Relaxed structures from a DFT study of P on Se's site in ZnSe (F-43m)

They can include metastable forms and reference structures, such as a clean host or a free molecule. Learned potentials proposed many of the starting structures, and made any amorphous part.

A periodic cell (PSe107Zn108, net moment 1 μB), relaxed in HSE06:
216
Lattice="0 16.9995 0 -16.9995 0 0 0 0 16.9995" pbc="T T T"
Zn -11.334 0.001 0
Zn -5.661 0.006 0.007
Zn -8.503 2.839 0.006
Zn -2.836 2.829 0.042
Zn -0.068 5.599 0.038
Zn -11.338 5.666 0.001
Zn -5.674 5.686 0.012
Zn -8.503 8.501 0
Zn -11.335 11.331 0
Zn -5.666 11.332 0
Zn -0.001 11.329 0.001
Zn -14.164 14.163 0
Zn -8.497 14.169 0.001
Zn -2.828 14.163 0.006
Zn -16.98 16.991 0.012
Se -15.567 1.403 1.419
Se -9.917 1.417 1.417
Se -4.242 1.424 1.448
Se -12.753 4.249 1.414
Se -7.084 4.252 1.419
P -1.371 4.296 1.449
Se -15.596 7.071 1.397
Se -9.918 7.083 1.415
Se -4.263 7.099 1.419
Se -12.754 9.912 1.412
Se -7.088 9.921 1.415
Se -1.418 9.913 1.414
Se -15.583 12.748 1.415
Se -4.25 12.749 1.417
Se -9.915 12.751 1.415
Se -12.745 15.578 1.415
Se -7.078 15.588 1.421
Se -1.414 15.582 1.419
Zn -0.084 2.829 2.729
Zn -2.836 5.583 2.73
Zn -8.505 -0.001 2.836
Zn -11.337 2.835 2.831
Zn -14.188 5.661 2.824
Zn -8.503 5.669 2.835
Zn -11.341 8.495 2.831
Zn -5.675 8.506 2.837
Zn -0.006 8.478 2.824
Zn -14.171 11.325 2.831
Zn -8.505 11.332 2.835
Zn -2.831 11.329 2.831
Zn -16.997 14.163 2.835
Zn -11.334 14.161 2.835
Zn -5.667 14.161 2.836
Zn -14.16 16.991 2.837
Zn -5.677 2.844 2.856
Zn -2.822 16.989 2.856
Se -12.748 1.415 4.25
Se -15.621 4.226 4.206
Se -9.919 4.249 4.25
Se -1.44 7.046 4.207
Se -12.761 7.074 4.242
Se -15.592 9.905 4.242
Se -9.922 9.913 4.249
Se -4.251 9.918 4.25
Se -12.753 12.744 4.249
Se -1.418 12.747 4.25
Se -7.09 1.412 4.256
Se -1.408 1.409 4.253
Se -4.257 4.258 4.252
Se -7.088 7.086 4.252
Se -7.086 12.747 4.252
Se -15.58 15.578 4.252
Se -9.919 15.58 4.252
Se -4.254 15.576 4.256
Zn -14.189 2.832 5.642
Zn -0.011 5.656 5.635
Zn -2.835 8.477 5.642
Zn -11.334 0 5.67
Zn -5.667 -0.001 5.671
Zn -8.504 2.834 5.67
Zn -2.835 2.831 5.651
Zn -11.341 5.664 5.662
Zn -5.671 5.668 5.667
Zn -14.172 8.494 5.661
Zn -8.505 8.499 5.668
Zn -11.336 11.33 5.666
Zn -5.667 11.332 5.67
Zn -0.002 11.325 5.662
Zn -14.167 14.161 5.668
Zn -8.5 14.166 5.67
Zn -2.832 14.162 5.67
Zn 0.002 16.995 5.667
Se -15.584 1.417 7.081
Se -9.917 1.416 7.087
Se -4.249 1.418 7.081
Se -12.764 4.244 7.069
Se -7.085 4.25 7.085
Se -1.419 4.247 7.074
Se -15.595 7.071 7.065
Se -9.922 7.079 7.081
Se -4.25 7.082 7.081
Se -12.755 9.911 7.079
Se -7.085 9.915 7.084
Se -1.422 9.902 7.069
Se -15.586 12.744 7.081
Se -9.918 12.748 7.084
Se -4.25 12.749 7.088
Se -12.751 15.581 7.084
Se -7.083 15.583 7.088
Se -1.417 15.58 7.085
Zn -14.166 0.002 8.499
Zn -8.497 0.003 8.505
Zn -2.832 0.003 8.498
Zn -11.34 2.835 8.495
Zn -5.664 2.834 8.498
Zn -0.003 2.836 8.494
Zn -14.174 5.664 8.489
Zn -8.502 5.666 8.499
Zn -2.831 5.664 8.494
Zn -11.336 8.498 8.497
Zn -5.665 8.499 8.499
Zn -0.003 8.492 8.489
Zn -14.168 11.33 8.497
Zn -8.5 11.334 8.501
Zn -2.832 11.326 8.496
Zn -11.332 14.166 8.501
Zn -5.664 14.169 8.505
Zn 0 14.164 8.499
Se -12.75 1.418 9.917
Se -7.077 1.42 9.922
Se -1.416 1.419 9.916
Se -15.585 4.249 9.914
Se -9.916 4.247 9.916
Se -4.248 4.25 9.916
Se -12.754 7.079 9.908
Se -7.082 7.082 9.916
Se -1.417 7.081 9.914
Se -15.587 9.912 9.908
Se -9.917 9.915 9.914
Se -4.249 9.916 9.918
Se -12.751 12.749 9.914
Se -7.082 12.751 9.919
Se -1.419 12.75 9.916
Se -15.584 15.584 9.916
Se -9.915 15.584 9.919
Se -4.247 15.589 9.922
Zn -11.33 0.003 11.334
Zn -5.659 0.007 11.342
Zn 0.001 0.004 11.333
Zn -14.168 2.836 11.333
Zn -8.493 2.836 11.339
Zn -2.826 2.841 11.333
Zn -16.997 5.669 11.332
Zn -11.335 5.667 11.328
Zn -5.662 5.668 11.333
Zn -14.167 8.499 11.326
Zn -8.499 8.501 11.331
Zn -2.831 8.498 11.333
Zn -11.332 11.334 11.332
Zn -5.663 11.336 11.334
Zn 0 11.331 11.328
Zn -14.165 14.168 11.331
Zn -8.496 14.17 11.336
Zn -2.83 14.173 11.339
Se -12.747 4.251 12.746
Se -15.58 7.086 12.745
Se -9.917 7.083 12.745
Se -12.749 9.917 12.744
Se -7.082 9.919 12.748
Se -1.416 9.919 12.746
Se -15.583 12.749 12.745
Se -9.914 12.752 12.749
Se -12.747 15.584 12.748
Se -15.583 1.418 12.752
Se -9.911 1.42 12.752
Se -4.238 1.428 12.764
Se -7.069 4.252 12.763
Se -1.413 4.254 12.753
Se -4.248 7.082 12.752
Se -4.247 12.755 12.752
Se -7.077 15.589 12.754
Se -1.415 15.596 12.762
Zn -14.163 0.001 14.166
Zn -8.493 0.006 14.171
Zn -2.825 0.018 14.187
Zn -11.334 2.835 14.166
Zn -5.648 2.842 14.188
Zn -16.98 2.853 14.171
Zn -14.163 5.671 14.164
Zn -8.503 5.668 14.166
Zn -2.813 5.686 14.172
Zn -16.995 8.503 14.164
Zn -11.331 8.502 14.163
Zn -5.665 8.503 14.166
Zn -14.164 11.335 14.163
Zn -8.497 11.337 14.167
Zn -2.832 11.332 14.166
Zn -11.329 14.169 14.167
Zn -5.66 14.173 14.171
Zn 0.002 14.163 14.166
Se -12.748 1.417 15.581
Se -7.073 1.426 15.592
Se -1.395 1.448 15.618
Se -15.574 4.266 15.582
Se -9.917 4.251 15.583
Se -4.218 4.271 15.619
Se -12.745 7.086 15.579
Se -7.087 7.086 15.579
Se -1.4 7.092 15.582
Se -15.58 9.921 15.579
Se -9.915 9.919 15.58
Se -4.25 9.918 15.581
Se -1.416 12.749 15.583
Se -12.746 12.751 15.58
Se -7.079 12.755 15.583
Se -15.58 15.579 15.579
Se -9.911 15.587 15.583
Se -4.241 15.593 15.592
Zn -14.174 2.834 16.994
Zn -14.174 8.492 16.995
Zn -2.833 8.492 16.994

A periodic cell (PSe107Zn108, charge +1), relaxed in HSE06:
216
Lattice="0 16.9995 0 -16.9995 0 0 0 0 16.9995" pbc="T T T"
Zn -16.995 5.653 -0.001
Zn -14.176 8.505 0
Zn -5.687 11.307 0.003
Zn -14.189 14.18 0.014
Zn -16.982 11.344 0.057
Zn -16.986 0.086 0.156
Se -15.357 1.471 1.345
Se -4.376 1.469 1.347
Se -9.921 1.426 1.405
Se -1.397 4.208 1.418
Se -12.703 4.295 1.416
Se -7.115 4.278 1.404
Se -15.588 7.076 1.415
Se -9.921 7.116 1.416
Se -4.239 7.072 1.416
Se -12.782 9.935 1.421
Se -7.081 9.903 1.423
Se -1.418 9.911 1.421
Se -9.917 12.729 1.408
Se -12.71 15.566 1.4
Se -7.125 15.574 1.408
Se -4.28 12.736 1.473
Se -15.638 12.825 1.461
P -1.133 16.18 2.012
Zn -3.288 16.738 2.571
Zn -16.87 2.771 2.704
Zn -14.075 0.003 2.836
Zn -5.76 2.837 2.829
Zn -11.316 2.853 2.832
Zn -14.178 5.651 2.829
Zn -8.52 5.694 2.831
Zn -2.786 5.671 2.806
Zn -16.986 8.502 2.833
Zn -11.371 8.504 2.831
Zn -5.647 8.498 2.833
Zn -8.529 11.298 2.83
Zn -14.198 11.369 2.833
Zn -11.321 14.148 2.832
Zn -8.541 16.995 2.829
Zn -2.787 11.326 2.863
Zn -5.782 14.134 2.854
Zn -16.986 14.324 2.919
Se -1.142 0.856 3.689
Se -15.605 4.207 4.234
Se -4.273 4.259 4.195
Se -7.079 7.092 4.243
Se -1.418 7.089 4.245
Se -12.703 12.703 4.249
Se -1.39 12.778 4.245
Se -12.703 1.434 4.267
Se -7.132 1.421 4.255
Se -9.913 4.271 4.257
Se -12.772 7.074 4.25
Se -15.586 9.923 4.251
Se -9.922 9.88 4.253
Se -4.242 9.925 4.251
Se -7.133 12.704 4.271
Se -15.357 15.512 4.304
Se -4.375 15.515 4.302
Se -9.921 15.572 4.259
Zn -16.987 5.673 5.625
Zn -16.871 16.87 5.603
Zn -11.316 -0.001 5.686
Zn -14.155 2.827 5.66
Zn -8.525 2.854 5.687
Zn -11.345 5.674 5.67
Zn -5.683 5.688 5.661
Zn -14.172 8.501 5.668
Zn -8.498 8.49 5.676
Zn -2.83 8.508 5.671
Zn -16.991 11.343 5.668
Zn -11.314 11.294 5.681
Zn -5.669 11.323 5.678
Zn -14.039 14.085 5.744
Zn -2.827 14.142 5.665
Zn -8.525 14.15 5.686
Zn -5.76 16.995 5.67
Zn -3.139 3.09 5.924
Se -15.606 1.401 7.039
Se -1.397 15.585 7.041
Se -9.913 1.423 7.104
Se -4.274 1.361 7.093
Se -7.069 4.25 7.083
Se -1.394 4.239 7.072
Se -12.759 4.25 7.083
Se -15.595 7.073 7.075
Se -9.917 7.078 7.087
Se -4.241 7.076 7.078
Se -12.754 9.903 7.094
Se -7.08 9.906 7.09
Se -1.414 9.923 7.08
Se -15.567 12.736 7.098
Se -9.923 12.73 7.105
Se -4.254 12.748 7.086
Se -12.703 15.583 7.128
Se -7.115 15.57 7.111
Zn -16.987 2.792 8.507
Zn -11.345 2.837 8.507
Zn -5.684 2.828 8.523
Zn -14.172 5.666 8.499
Zn -8.498 5.668 8.501
Zn -2.824 5.679 8.512
Zn -11.333 8.493 8.507
Zn -5.661 8.495 8.504
Zn 0.001 8.503 8.494
Zn -14.163 11.318 8.519
Zn -8.495 11.322 8.512
Zn -2.833 11.331 8.501
Zn -16.995 14.165 8.487
Zn -11.315 14.152 8.541
Zn -5.67 14.159 8.506
Zn -14.178 16.996 8.484
Zn -8.52 16.997 8.527
Zn -2.786 16.972 8.504
Se -12.772 1.417 9.907
Se -7.08 1.409 9.926
Se -1.418 1.412 9.922
Se -15.595 4.242 9.906
Se -4.241 4.245 9.909
Se -9.917 4.254 9.911
Se -12.759 7.083 9.916
Se -7.079 7.083 9.916
Se -1.41 7.084 9.917
Se -15.592 9.913 9.925
Se -9.919 9.913 9.924
Se -4.246 9.916 9.917
Se -12.756 12.743 9.935
Se -7.08 12.745 9.925
Se -1.414 12.754 9.909
Se -15.588 15.582 9.909
Se -9.92 15.582 9.95
Se -4.239 15.582 9.905
Zn -16.986 0 11.335
Zn -5.647 0 11.332
Zn -14.172 2.835 11.334
Zn -8.499 2.843 11.324
Zn -2.83 2.838 11.341
Zn -11.333 5.674 11.327
Zn -5.661 5.671 11.328
Zn 0.001 5.661 11.336
Zn -14.169 8.502 11.336
Zn -8.498 8.5 11.334
Zn -2.833 8.5 11.334
Zn -11.335 11.328 11.343
Zn -5.663 11.329 11.337
Zn 0.001 11.345 11.336
Zn -14.176 14.166 11.339
Zn -8.501 14.155 11.342
Zn -2.829 14.162 11.326
Zn -11.371 16.997 11.336
Se -9.923 1.419 12.714
Se -12.754 4.26 12.736
Se -7.08 4.257 12.739
Se -15.592 7.092 12.746
Se -9.919 7.09 12.746
Se -4.246 7.084 12.749
Se -1.41 9.916 12.749
Se -7.08 15.589 12.737
Se -1.418 15.587 12.744
Se -15.586 1.418 12.756
Se -4.242 1.418 12.758
Se -1.414 4.247 12.756
Se -12.762 9.923 12.756
Se -7.08 9.919 12.752
Se -9.922 12.749 12.759
Se -15.6 12.765 12.769
Se -4.241 12.754 12.755
Se -12.781 15.587 12.767
Zn -11.314 2.848 14.128
Zn -5.686 14.169 14.141
Zn -8.53 16.996 14.131
Zn -14.198 0 14.202
Zn -2.787 0.03 14.159
Zn -16.991 2.835 14.176
Zn -5.669 2.844 14.156
Zn -14.163 5.685 14.151
Zn -8.495 5.679 14.155
Zn -2.833 5.668 14.165
Zn -11.335 8.51 14.161
Zn -5.663 8.504 14.163
Zn 0.001 8.502 14.179
Zn -14.176 11.34 14.173
Zn -8.502 11.332 14.166
Zn -2.824 11.321 14.154
Zn -16.982 14.223 14.177
Zn -11.356 14.163 14.164
Se -12.703 1.416 15.537
Se -7.133 1.438 15.537
Se -1.39 1.413 15.61
Se -15.567 4.265 15.569
Se -9.923 4.272 15.564
Se -4.254 4.253 15.581
Se -12.756 7.102 15.576
Se -7.08 7.092 15.578
Se -1.414 7.076 15.587
Se -15.6 9.936 15.599
Se -9.922 9.926 15.582
Se -4.241 9.922 15.587
Se -7.071 12.749 15.582
Se -12.774 12.76 15.593
Se -1.396 12.761 15.593
Se -9.917 15.575 15.562
Se -4.279 15.639 15.57
Se -15.638 15.627 15.658
Zn -3.151 13.898 16.732
Zn -14.039 2.911 16.918
Zn -11.321 -0.001 16.982
Zn -5.783 0.02 16.967
Zn -2.828 2.832 16.975
Zn -8.525 2.853 16.984
Zn -11.315 5.708 16.985
Zn -5.67 5.673 16.993
Zn -8.502 8.508 16.988
Zn -2.829 8.492 16.996
Zn -11.356 11.331 16.996
Zn -8.525 14.146 16.979

A periodic cell (PSe107Zn108, net moment 1 μB), relaxed in HSE06:
216
Lattice="0 16.9995 0 -16.9995 0 0 0 0 16.9995" pbc="T T T"
Zn -11.339 -0.001 0.001
Zn -5.676 0.02 0.012
Zn -8.504 2.835 0
Zn -11.336 5.665 0
Zn -5.667 5.666 0
Zn -0.002 5.662 0.001
Zn -14.166 8.497 0
Zn -8.498 8.503 0.001
Zn -2.829 8.497 0.006
Zn -16.981 11.326 0.012
Zn -11.335 11.334 0
Zn -5.662 11.339 0.007
Zn -8.505 14.172 0.006
Zn -2.839 14.165 0.041
Zn -0.069 16.93 0.037
Se -15.598 1.403 1.397
Se -9.92 1.417 1.415
Se -4.265 1.433 1.419
Se -12.756 4.245 1.412
Se -1.419 4.246 1.414
Se -7.09 4.255 1.415
Se -15.584 7.081 1.415
Se -9.917 7.084 1.415
Se -4.251 7.083 1.417
Se -12.746 9.911 1.415
Se -7.079 9.922 1.42
Se -1.415 9.916 1.419
Se -15.568 12.736 1.42
Se -9.919 12.75 1.417
Se -4.243 12.758 1.448
Se -12.755 15.582 1.414
Se -7.086 15.585 1.419
P -1.371 15.628 1.449
Zn -0.084 14.163 2.729
Zn -2.84 16.914 2.728
Zn -8.505 0.002 2.835
Zn -11.342 2.829 2.831
Zn -5.677 2.84 2.837
Zn -0.008 2.811 2.824
Zn -14.172 5.659 2.831
Zn -8.506 5.666 2.834
Zn -2.833 5.662 2.831
Zn -11.335 8.495 2.835
Zn -5.668 8.495 2.836
Zn 0.001 8.496 2.835
Zn -14.161 11.324 2.837
Zn -8.506 11.332 2.836
Zn -11.339 14.168 2.831
Zn -14.189 16.993 2.824
Zn -2.823 11.323 2.857
Zn -5.679 14.178 2.857
Se -12.762 1.408 4.242
Se -1.442 1.378 4.206
Se -15.593 4.238 4.242
Se -9.924 4.247 4.248
Se -4.253 4.251 4.25
Se -12.754 7.077 4.248
Se -1.419 7.081 4.249
Se -15.621 15.559 4.207
Se -9.92 15.582 4.249
Se -7.09 1.419 4.252
Se -7.087 7.081 4.252
Se -15.582 9.911 4.252
Se -9.92 9.914 4.252
Se -4.255 9.91 4.256
Se -12.749 12.748 4.25
Se -7.091 12.745 4.256
Se -1.409 12.743 4.253
Se -4.259 15.591 4.253
Zn -2.836 2.81 5.641
Zn -14.19 14.165 5.642
Zn -0.013 16.988 5.635
Zn -5.672 0.002 5.667
Zn -14.174 2.827 5.661
Zn -8.507 2.833 5.668
Zn -11.337 5.664 5.666
Zn -5.668 5.666 5.67
Zn -0.004 5.659 5.662
Zn -14.168 8.494 5.668
Zn -8.501 8.5 5.67
Zn -2.834 8.496 5.67
Zn -11.335 11.333 5.67
Zn -5.668 11.333 5.671
Zn 0 11.329 5.667
Zn -8.505 14.167 5.67
Zn -2.837 14.164 5.651
Zn -11.342 16.997 5.662
Se -15.597 1.405 7.065
Se -9.923 1.413 7.081
Se -4.251 1.416 7.081
Se -12.756 4.245 7.079
Se -7.087 4.249 7.084
Se -1.424 4.236 7.069
Se -15.588 7.078 7.081
Se -9.92 7.082 7.084
Se -4.252 7.082 7.087
Se -12.752 9.914 7.084
Se -7.085 9.916 7.088
Se -1.418 9.914 7.085
Se -15.585 12.749 7.082
Se -9.919 12.749 7.088
Se -4.25 12.751 7.081
Se -12.765 15.577 7.069
Se -7.087 15.583 7.085
Se -1.421 15.581 7.074
Zn -8.503 0 8.499
Zn -11.337 2.832 8.497
Zn -5.666 2.833 8.499
Zn -0.004 2.826 8.489
Zn -14.169 5.664 8.497
Zn -8.501 5.667 8.501
Zn -2.833 5.659 8.495
Zn -11.334 8.5 8.501
Zn -5.665 8.502 8.505
Zn -0.002 8.498 8.499
Zn -14.168 11.335 8.499
Zn -8.499 11.336 8.505
Zn -2.834 11.336 8.498
Zn -11.342 14.168 8.496
Zn -5.665 14.167 8.498
Zn -0.004 14.169 8.494
Zn -14.176 16.997 8.489
Zn -2.832 16.997 8.494
Se -12.756 1.413 9.908
Se -7.084 1.416 9.916
Se -1.419 1.415 9.914
Se -15.588 4.245 9.908
Se -9.919 4.249 9.914
Se -4.25 4.25 9.917
Se -12.752 7.082 9.914
Se -7.083 7.085 9.919
Se -1.421 7.084 9.916
Se -15.586 9.917 9.916
Se -9.916 9.918 9.919
Se -4.248 9.923 9.922
Se -12.751 12.751 9.918
Se -7.078 12.753 9.922
Se -1.417 12.752 9.916
Se -15.586 15.582 9.914
Se -9.917 15.581 9.916
Se -4.249 15.584 9.916
Zn -11.337 0 11.328
Zn -5.664 0.002 11.333
Zn 0.001 0.003 11.332
Zn -14.168 2.833 11.326
Zn -8.5 2.835 11.331
Zn -2.832 2.832 11.333
Zn -11.333 5.668 11.332
Zn -5.665 5.67 11.334
Zn -0.001 5.664 11.328
Zn -14.166 8.501 11.331
Zn -8.497 8.504 11.336
Zn -2.831 8.507 11.339
Zn -11.331 11.336 11.334
Zn -5.66 11.341 11.342
Zn 0 11.337 11.333
Zn -14.169 14.169 11.333
Zn -8.494 14.17 11.339
Zn -2.827 14.174 11.333
Se -15.581 1.42 12.745
Se -9.918 1.417 12.744
Se -12.751 4.251 12.744
Se -7.083 4.253 12.748
Se -1.417 4.252 12.746
Se -15.585 7.083 12.745
Se -9.915 7.086 12.749
Se -12.749 9.918 12.748
Se -12.749 15.584 12.746
Se -4.25 1.416 12.752
Se -4.248 7.089 12.752
Se -7.078 9.923 12.754
Se -1.416 9.931 12.763
Se -15.585 12.751 12.752
Se -9.912 12.753 12.752
Se -4.239 12.762 12.764
Se -7.071 15.585 12.762
Se -1.414 15.587 12.753
Zn -14.164 0.004 14.163
Zn -8.505 0.002 14.166
Zn -2.814 0.02 14.171
Zn -16.997 2.837 14.163
Zn -11.333 2.836 14.163
Zn -5.667 2.836 14.166
Zn -14.165 5.668 14.163
Zn -8.498 5.671 14.167
Zn -2.833 5.665 14.166
Zn -11.331 8.503 14.167
Zn -5.662 8.507 14.171
Zn 0 8.497 14.166
Zn -14.165 11.334 14.166
Zn -8.494 11.339 14.171
Zn -2.826 11.352 14.188
Zn -16.981 14.186 14.171
Zn -11.336 14.168 14.166
Zn -5.65 14.175 14.187
Se -12.746 1.42 15.579
Se -7.089 1.42 15.579
Se -1.402 1.425 15.582
Se -15.581 4.254 15.579
Se -9.917 4.253 15.58
Se -4.251 4.252 15.581
Se -12.748 7.085 15.58
Se -7.08 7.089 15.583
Se -1.417 7.083 15.583
Se -15.582 9.913 15.579
Se -9.912 9.921 15.583
Se -4.242 9.927 15.593
Se -12.749 12.75 15.581
Se -7.074 12.759 15.592
Se -1.396 12.782 15.619
Se -15.575 15.599 15.581
Se -9.918 15.584 15.583
Se -4.22 15.605 15.618
Zn -14.176 2.825 16.995
Zn -2.834 2.825 16.993
Zn -14.175 14.167 16.994

A periodic cell (PSe107Zn108, charge -1), relaxed in HSE06:
216
Lattice="0 16.9995 0 -16.9995 0 0 0 0 16.9995" pbc="T T T"
Zn -11.336 0.003 0
Zn -5.657 0.009 0.008
Zn 0 0.027 -0.001
Zn -14.194 2.832 -0.001
Zn -8.492 2.837 0.003
Zn -11.342 5.662 0.003
Zn -5.64 5.667 -0.001
Zn -14.177 8.49 0.008
Zn -8.497 8.496 0
Zn -2.834 8.472 -0.001
Zn -11.334 11.332 0
Zn -5.663 11.33 0
Zn -0.004 11.324 0.003
Zn -14.17 14.169 0
Zn -8.499 14.167 0
Zn -2.83 14.174 0.003
Zn -2.739 2.927 0.093
Zn -0.095 5.571 0.093
Se -15.587 1.421 1.43
Se -9.917 1.418 1.416
Se -4.245 1.421 1.401
Se -12.759 4.25 1.416
Se -7.075 4.25 1.416
P -1.417 4.249 1.416
Se -15.588 7.078 1.402
Se -9.917 7.081 1.416
Se -4.246 7.079 1.43
Se -12.749 9.917 1.415
Se -7.085 9.917 1.417
Se -1.417 9.907 1.416
Se -15.585 12.749 1.416
Se -9.917 12.75 1.416
Se -4.248 12.749 1.416
Se -12.749 15.582 1.417
Se -7.084 15.582 1.415
Se -1.417 15.591 1.416
Zn -0.095 2.927 2.738
Zn -2.74 5.572 2.738
Zn -14.176 0.009 2.824
Zn -8.497 0.003 2.832
Zn -2.834 0.027 2.833
Zn -11.342 2.837 2.828
Zn -5.639 2.833 2.833
Zn -14.194 5.667 2.833
Zn -8.492 5.662 2.828
Zn -11.337 8.496 2.832
Zn -5.658 8.49 2.824
Zn 0 8.472 2.833
Zn -14.17 11.329 2.832
Zn -8.499 11.332 2.832
Zn -2.83 11.325 2.828
Zn -11.334 14.167 2.832
Zn -5.663 14.169 2.832
Zn -0.004 14.174 2.828
Se -7.081 1.419 4.247
Se -1.402 1.421 4.244
Se -15.588 4.235 4.245
Se -9.917 4.25 4.247
Se -4.245 4.264 4.244
Se -12.752 7.081 4.247
Se -7.083 7.084 4.25
Se -1.431 7.078 4.244
Se -15.585 9.914 4.247
Se -9.917 9.916 4.249
Se -4.251 9.916 4.25
Se -12.75 12.749 4.249
Se -1.417 12.749 4.247
Se -7.083 12.75 4.249
Se -15.582 15.583 4.25
Se -9.916 15.583 4.249
Se -4.248 15.585 4.247
Se -12.75 1.416 4.25
Zn -2.834 2.833 5.638
Zn 0 5.667 5.638
Zn -11.335 0.003 5.663
Zn -5.664 0.003 5.662
Zn -0.009 0.009 5.656
Zn -14.176 2.842 5.656
Zn -8.497 2.833 5.662
Zn -11.337 5.666 5.662
Zn -5.657 5.658 5.656
Zn -14.17 8.496 5.663
Zn -8.499 8.497 5.663
Zn -2.825 8.49 5.656
Zn -11.334 11.332 5.664
Zn -5.664 11.331 5.663
Zn -0.001 11.329 5.662
Zn -14.169 14.168 5.663
Zn -8.499 14.167 5.664
Zn -2.833 14.169 5.662
Se -15.582 1.416 7.082
Se -9.916 1.417 7.082
Se -4.248 1.419 7.08
Se -12.749 4.249 7.083
Se -1.417 4.25 7.073
Se -7.084 4.251 7.083
Se -15.585 7.081 7.08
Se -9.917 7.083 7.082
Se -4.251 7.084 7.082
Se -12.75 9.916 7.082
Se -7.083 9.916 7.082
Se -1.418 9.917 7.083
Se -15.583 12.749 7.082
Se -9.917 12.75 7.082
Se -4.25 12.75 7.082
Se -12.75 15.583 7.082
Se -7.083 15.583 7.082
Se -1.416 15.582 7.083
Zn -14.169 0.003 8.497
Zn -8.499 0.001 8.498
Zn -2.833 0.003 8.496
Zn -11.334 2.834 8.498
Zn -5.663 2.833 8.496
Zn -0.004 2.837 8.491
Zn -14.17 5.666 8.496
Zn -8.499 5.665 8.498
Zn -2.83 5.662 8.491
Zn -11.334 8.498 8.498
Zn -5.664 8.497 8.497
Zn -0.001 8.496 8.496
Zn -14.168 11.332 8.498
Zn -8.499 11.332 8.498
Zn -2.833 11.332 8.498
Zn -11.334 14.167 8.498
Zn -5.665 14.167 8.498
Zn -0.001 14.167 8.498
Se -12.75 1.417 9.916
Se -7.083 1.417 9.915
Se -1.417 1.418 9.915
Se -15.585 4.25 9.915
Se -9.917 4.25 9.915
Se -4.248 4.25 9.915
Se -12.75 7.083 9.915
Se -7.083 7.083 9.916
Se -1.417 7.081 9.915
Se -15.583 9.916 9.915
Se -9.917 9.916 9.915
Se -4.25 9.916 9.916
Se -12.75 12.749 9.915
Se -7.083 12.75 9.915
Se -1.417 12.75 9.915
Se -15.583 15.583 9.916
Se -9.917 15.583 9.915
Se -4.25 15.583 9.915
Zn -11.334 0.001 11.333
Zn -5.664 0.003 11.334
Zn -0.001 0.003 11.335
Zn -14.17 2.833 11.335
Zn -8.499 2.834 11.333
Zn -2.83 2.837 11.34
Zn -11.334 5.665 11.333
Zn -5.663 5.666 11.335
Zn -0.004 5.662 11.34
Zn -14.17 8.496 11.334
Zn -8.499 8.498 11.333
Zn -2.833 8.496 11.335
Zn -11.334 11.332 11.333
Zn -5.666 11.332 11.333
Zn -0.002 11.332 11.333
Zn -14.168 14.167 11.333
Zn -8.499 14.167 11.333
Zn -2.833 14.167 11.333
Se -9.917 1.417 12.749
Se -4.251 1.415 12.749
Se -7.084 4.249 12.748
Se -12.749 4.251 12.748
Se -15.582 7.084 12.749
Se -9.916 7.083 12.749
Se -12.75 9.916 12.749
Se -7.083 9.916 12.749
Se -1.416 9.917 12.748
Se -15.583 12.75 12.749
Se -9.917 12.749 12.749
Se -4.25 12.749 12.749
Se -12.75 15.583 12.749
Se -7.083 15.583 12.748
Se -1.418 15.582 12.748
Se -15.585 1.418 12.75
Se -1.417 4.25 12.758
Se -4.248 7.081 12.751
Zn -14.17 0.003 14.168
Zn -8.498 0.002 14.168
Zn -2.825 0.009 14.175
Zn -11.336 2.833 14.169
Zn -5.657 2.842 14.175
Zn 0 2.832 14.192
Zn -14.176 5.657 14.175
Zn -8.497 5.666 14.169
Zn -2.834 5.667 14.193
Zn -11.335 8.496 14.168
Zn -5.664 8.496 14.168
Zn -0.009 8.49 14.175
Zn -14.17 11.331 14.168
Zn -8.499 11.332 14.167
Zn -2.833 11.33 14.169
Zn -11.334 14.167 14.167
Zn -5.664 14.168 14.168
Zn -0.001 14.169 14.169
Se -12.752 1.418 15.584
Se -7.083 1.415 15.581
Se -1.431 1.421 15.586
Se -9.917 4.25 15.584
Se -4.246 4.236 15.586
Se -15.588 4.264 15.587
Se -12.75 7.084 15.581
Se -7.082 7.081 15.584
Se -1.403 7.078 15.587
Se -15.582 9.916 15.581
Se -9.916 9.916 15.582
Se -4.248 9.914 15.584
Se -12.75 12.75 15.582
Se -7.083 12.749 15.582
Se -1.417 12.749 15.584
Se -15.585 15.584 15.584
Se -9.917 15.583 15.582
Se -4.251 15.583 15.581
